monoclinic HfTi₅Rh₈In₂ in P2/m by PET-OMAD-S (machine-learned potential) → energy of formation -0.7 eV/atom
trigonal WTiSi₃C₅ in P3m1, B(C) (next to 1 Si and 3 Ti), 1 in 20 by GAM (remark: doubtful: the cells may differ in a second way, such as a distortion that only some of them made, so their differences needn't come from the stated change) → density of states within about 0.4 eV of the Fermi level 0.228 states/eV per atom
Sc6GeTe2S3 in C2 by r²SCAN → density 4.589 g/cm³, mean distance to the nearest neighbour 2.639 Å, lattice constant a 6.777 Å, lattice constant b 11.69 Å, lattice constant c 6.776 Å, β of the conventional cell 110.7 °
tetragonal MgNb₂Rh₃ in P4/mmm, (110)-oriented surface, 6.2 Å film by HSE → computed band gap 0.0 eV
tetragonal ScAu₄ in I4/m by r2SCAN+SOC → volume 18 Å³/atom
monoclinic Pb₂CdSnSe₄ in P2/m, Al(Cd), 1 in 4 by r2SCAN+rVV10+SOC (remark: doubtful: it includes the strain energy of another functional's geometry) → substitution energy 0.4 eV
orthorhombic MnGaAlO₄ in Cmcm, Ga(Mn)×, 28-atom cell by GGA-PBEsol (remark: not the ground state; doubtful: the moment doesn't fit the electron count, so bands are partly filled on this k-mesh) → net spin moment of the cell 15 μB, largest spin moment on one atom 4.281 μB
orthorhombic Ga₅AlP₅Sb in Pmm2, Ga(P)× (site 2 of 5), 24-atom cell, from the pure elements by PET-OMat-S (machine-learned potential) → defect formation energy 2.2 eV
Zn2NI in Pnma, Te substituting for I, 1 in 8 by r²SCAN → net spin moment of the cell 1 μB, largest spin moment on one atom 0.417 μB
Bi4Sb2Se4Te5 in Cm, sheet, 1 layer by HSE06+D3 (remark: doubtful) → electron affinity 4.5 eV
monoclinic ordered Sn₀.₂₅Ge₀.₇₅Se₂ in C2, P(Se) (site 4 of 4), 1 in 24 by CAM-B3LYP → computed gap between filled and empty levels 4.197 eV, net spin moment of the cell 1 μB, largest spin moment on one atom 0.385 μB
monoclinic SnHfSe₃ in P2₁/m, nanosheet, 1 layer by r2SCAN+rVV10 → energy of formation -1.0 eV/atom